{"formula": "monoclinic zirconia", "case": "-1% axial strain in the [001] direction", "xc": "PBE", "remark": "doubtful", "hole mass (harmonic mean over directions) [m_e]": 2.696}
{"formula": "zinc-blende HfC", "sg": "F-43m", "case": "+1.5% uniaxial strain along [001]", "xc": "GLLB-SC", "hole mass (harmonic mean over directions) [m_e]": 0.773}
{"formula": "ordered Sn1.5Ge0.5SiN4", "sg": "Pm", "case": "+1% biaxial strain parallel to (100)", "xc": "PBE", "remark": "doubtful", "hole mass (harmonic mean over directions) [m_e]": 1.659}
{"formula": "ordered Ge0.5Si2.5N4", "sg": "I-4", "case": "+2% biaxial strain parallel to (110)", "xc": "GFN1-xTB (tight binding)", "remark": "doubtful", "hole mass (harmonic mean over directions) [m_e]": 2.064}
{"formula": "WMoSe4", "sg": "P-6m2", "case": "+1% biaxial strain in the (0001) plane", "xc": "PBE+D3(BJ)", "hole mass (harmonic mean over directions) [m_e]": 0.824, "energy relative to the unstrained cell [meV/atom]": 2.617, "mean in-plane stress, positive in tension [GPa]": 2.184}
{"formula": "1T-tin diselenide", "sg": "P-3m1", "case": "strained +5.4% in shear between [1-100] and [0001]", "xc": "rev-vdW-DF2", "remark": "doubtful: the gap is so narrow that the bands may be inverted", "hole mass (harmonic mean over directions) [m_e]": 0.603}
{"formula": "GaAg2LuO4", "sg": "P1", "xc": "r²SCAN", "hole mass (harmonic mean over directions) [m_e]": 1.918}
{"formula": "Ga3In3S2Se4", "sg": "Cm", "case": "-3% strain along the [100] axis, no transverse cell relaxation", "xc": "r²SCAN+D3(BJ)", "hole mass (harmonic mean over directions) [m_e]": 0.285, "energy relative to the unstrained cell [meV/atom]": 2.750, "uniaxial stress, positive in tension [GPa]": -1.070}
{"formula": "Al6GaAs7", "sg": "R3m", "case": "strained +2.25% in shear between [0001] and [1-100]", "xc": "PBE", "hole mass (harmonic mean over directions) [m_e]": 0.209, "energy relative to the unstrained cell [meV/atom]": 1.335, "shear stress [GPa]": 0.812}
{"formula": "GaAlO3", "sg": "R3m", "case": "-0.8% biaxial strain in the (11-20) plane", "xc": "PBE", "hole mass (harmonic mean over directions) [m_e]": 0.810, "energy relative to the unstrained cell [meV/atom]": 1.286, "mean in-plane stress, positive in tension [GPa]": -2.622}
{"formula": "ordered In0.25Sc0.5Al0.25N", "sg": "P-4m2", "case": "-0.75% biaxial strain parallel to (001)", "xc": "PBEsol", "remark": "doubtful", "hole mass (harmonic mean over directions) [m_e]": 1.063}
{"formula": "Si3GeN4SeO", "sg": "P1", "case": "+0.75% biaxial strain parallel to (100)", "xc": "PBE", "remark": "doubtful", "hole mass (harmonic mean over directions) [m_e]": 3.367}
{"formula": "GeZn2O3", "sg": "P3m1", "xc": "PBE", "hole mass (harmonic mean over directions) [m_e]": 1.985}
{"formula": "LaB2O4Cl", "sg": "P-1", "xc": "r²SCAN", "hole mass (harmonic mean over directions) [m_e]": 2.352}
{"formula": "NaLiBi2Hf4O12", "sg": "Pm", "xc": "r²SCAN", "hole mass (harmonic mean over directions) [m_e]": 0.961}
{"formula": "InYTe2Cl2", "case": "two-dimensional (2D) nanosheet, +4.8% in-plane biaxial strain", "xc": "PBE", "hole mass (harmonic mean over directions) [m_e]": 0.882, "energy relative to the unstrained cell [meV/atom]": 21.14, "mean in-plane stress, positive in tension [N/m]": 1.251}
{"formula": "MgPbSSe", "sg": "P-6m2", "xc": "LDA", "hole mass (harmonic mean over directions) [m_e]": 0.437}
{"formula": "MnSiO3", "sg": "R-3", "xc": "r²SCAN", "remark": "doubtful", "hole mass (harmonic mean over directions) [m_e]": 4.460}
{"formula": "magnesium metasilicate", "sg": "Cm", "xc": "PBE+D3", "remark": "doubtful", "hole mass (harmonic mean over directions) [m_e]": 1.552}
{"formula": "BiCs3SbBr9", "sg": "P3m1", "case": "strained +2.25% in shear between [11-20] and [1-100]", "xc": "AM05", "hole mass (harmonic mean over directions) [m_e]": 0.985}
{"formula": "H2NbBiO6", "sg": "R-3", "xc": "PBEsol", "remark": "doubtful", "hole mass (harmonic mean over directions) [m_e]": 0.914}
{"formula": "CuAu-ordered In0.5Ga0.5P", "sg": "P-4m2", "xc": "LDA", "hole mass (harmonic mean over directions) [m_e]": 0.159}
{"formula": "AlGa5N6", "sg": "P31m", "case": "+1% axial strain in the [11-20] direction", "xc": "LDA", "hole mass (harmonic mean over directions) [m_e]": 0.491}
{"formula": "WTeO6", "sg": "P4cc", "xc": "r²SCAN", "remark": "doubtful", "hole mass (harmonic mean over directions) [m_e]": 1.670}